Computed values

Crystal & Space group & Case & Method & Remark & Result \\
\hline
SrThCl6 & R-3 & (10-10) surface, 7.8 Å film & PBEsol & - & surface energy σ 0.09 J m-2 \\
Cd3Zn2TeSe4 & Cm & - & WC & - & average volume per atom 27.1 A^3/atom \\
ordered Hg0.25Zn0.75S & Pm & P at the S position (PS) (site 3 of 4), 1 in every 16 substituted & r2SCAN & - & a 6.434 angstrom; b-axis lattice constant 3.860 angstrom; c 6.773 angstrom; average bond length at the dopant site (4 nearest neighbors) 2.311 angstrom; volumetric strain based on volume per atom -0.051 % \\
Ba2CaAu & R3m & (11-20) surface, 8.9 Å film & r2SCAN+SOC & - & electronic DOS in a window of about ±0.2 eV centered on the Fermi energy 1.152 states/eV per atom \\
BaIn2Te4 & P4/nbm & - & PET-OMat-S (machine-learned potential) & - & average volume per atom 39.5 A^3/atom \\
K2MoO2S2 & C2/c & - & SevenNet-l3i5 (machine-learned potential) & - & average volume per atom 24.9 A^3/atom \\
Hg2NBr & P6_3/mmc & S at the Br position (SBr) (11-fold site), 1 in every 8 substituted & PBEsol & - & total magnetic moment per cell 1 μB; highest spin magnetic moment among all atomic sites 0.800 μB \\
Sc4FeRh3 & I4/mmm & - & PET-OMat-S (machine-learned potential) & - & average volume per atom 16.4 A^3/atom \\
Mg2ZnO3 & - & (001) film, approx. thickness: 13 Å, orientation: {100} (parent cubic basis), substitution: Cd for outermost Zn & HSE12s & - & theoretical minimum direct band gap 2.851 eV \\
BaSiF6 & R-3m & (11-20) surface, 10.8 Å thick film & r2SCAN & - & conduction band minimum below the vacuum level 0.95 eV \\
Ga3Al2P4Sb & Cm & Mg at the Al position (MgAl) (next to 4 P), 1 in every 6 substituted & LDA & doubtful: it includes the strain energy of another functional's geometry & ΔE_sub 0.54 eV \\
ZrNbO4 & C2/m & - & HISS & - & theoretical minimum direct band gap 1.876 eV \\